hydroxylated α-Al2O3(0001) slab bearing 15.3 bridging OH per square nanometer of surface, band of the bend of OH bonded to two Al (the highest in wavenumber of 4 such; one mode per cell) at the reacting site after the step O-H* + MoCl5 → O-MoCl4* + HCl, in-plane cell area of 1.4 nm² / rev-vdW-DF2 (remark: not checked against measurements; the product may have lower forms) / infrared intensity (per cell, field normal to the surface): 0.3 km/mol
pristine Mo(110) slab, band of the C-C stretch of CH bonded to two C and Co (mixed with the bend of CH bonded to two C and Co; the higher in wavenumber of 2 such; 2 modes per cell) at the reacting site after the step CoCp(CO)2 → Co(C5H5)(CO)* + CO*, in-plane cell area of 1.1 nm² / DFT-PBEsol (remark: not checked against measurements; the product may have lower forms) / infrared intensity (per cell, field normal to the surface): 0.1 km/mol